First-principles data

1. Mg3V2O8 (Cmce): r²SCAN net magnetic moment 0.00 μB per atom
2. iridium platinum aluminum silicide IrPt4Al2Si (Pbam, orthorhombic): r²SCAN net magnetic moment 0.00 μB per atom
3. cesium scandium telluride Cs5ScTe8 (I-4, tetragonal): r²SCAN+rVV10 net magnetic moment 0.00 μB per atom
4. LiNbN2 (Pnma): r²SCAN net magnetic moment 0.00 μB per atom
5. silver gallium oxide AgGaO2 (Pna21, orthorhombic): r²SCAN net magnetic moment 0.00 μB per atom
6. Ba-Sr-Mg-Rh compound BaSrMg2Rh (Pmmn, orthorhombic): r²SCAN net magnetic moment 0.00 μB per atom
7. Bi1 Br2 F6 Ta1 (C2, monoclinic): r²SCAN+rVV10 net magnetic moment 0.00 μB per atom
8. silver aluminum tin telluride AgAlSnTe4 (I-4, tetragonal): r²SCAN+rVV10 net magnetic moment 0.00 μB per atom
9. Mg2Cu3Zn (R-3m): PBE net magnetic moment 0.00 μB per atom
10. sodium barium bromide NaBaBr3 (Pnma, orthorhombic): r²SCAN net magnetic moment 0.00 μB per atom
11. N2 P1 Tl1 (I-42d, tetragonal): r²SCAN+rVV10 net magnetic moment 0.00 μB per atom
12. calcium manganese platinum germanide CaMnPtGe2 (P4/nmm, tetragonal): r²SCAN net magnetic moment 0.00 μB per atom
13. anti-NiAs-type RhB: r²SCAN+rVV10 net magnetic moment 0.00 μB per atom
14. D019 ZrNi3 (P63/mmc): r²SCAN net magnetic moment 0.00 μB per atom
15. Ge1 O6 Ra1 Te1 (P312, trigonal): r²SCAN net magnetic moment 0.00 μB per atom
16. half-Heusler ScPtSn: r²SCAN net magnetic moment 0.00 μB per atom
17. Rb2PdBr4 (P4/mmm): r²SCAN+rVV10 net magnetic moment 0.00 μB per atom
18. C1 Cl2 La2 (P-3m1, trigonal): r²SCAN+D4 net magnetic moment 0.00 μB per atom
19. silver bismuth sulfide AgBiS2 (R-3m, rhombohedral): r²SCAN net magnetic moment 0.00 μB per atom
20. lead copper telluride Pb2Cu2Te3 (Pnma, orthorhombic): r²SCAN+rVV10 net magnetic moment 0.00 μB per atom
21. SrThO3 (Pm-3m): r²SCAN+rVV10 net magnetic moment 0.00 μB per atom
22. B4 C4 La1 Th1 (P4/m, tetragonal): r²SCAN net magnetic moment 0.00 μB per atom
23. Pd-Ga-Sn compound Pd5GaSn2 (I4/mcm, tetragonal): r²SCAN net magnetic moment 0.00 μB per atom
24. C2 O2 Rb1 Zr3 (P3m1, trigonal): r²SCAN net magnetic moment 0.00 μB per atom